formula & symmetry & system & method & calculated band gap E$_{g}$ [eV] & measured \\
\hline
D022 VAl$_{3}$ & I4/mmm, tetragonal & - & RPBE & 0.00 & - \\
NaI & Fm$\bar{3}$m, cubic & - & GW (G₀W₀@PBE) & 5.64 & band gap 5.96 eV (from Wannier series limit, n=1 and 2 lines, optical exciton series) \\
CuAu-ordered GaAlN$_{2}$ & - & (001) plane strained biaxially by -1% & r2SCAN+rVV10 & 3.40 & - \\
RbTlO$_{2}$ & R$\bar{3}$m, rhombohedral & - & PBE0@PBE & 2.73 & - \\
C40 VSi2 & P6422 & - & PW91 & 0.00 & band gap 0 eV (a metal, no gap) \\
2H-SiC & P6$_{3}$mc, hexagonal & +1.6% equibiaxial strain in (11$\bar{2}$0), other strain components zero & GFN1-xTB (tight binding) & 2.64 & unstrained SiC (2H, P63mc): band gap 3.2 eV \\
halite (NaCl) & - & +1.6% strain applied along the [110] axis & HSE06@PBE & 6.41 & unstrained NaCl (rock salt, Fm-3m): band gap 8.75 eV (mostly low-temperature values) \\
CaCN2 & R-3m & - & PBE0@PBE & 5.61 & - \\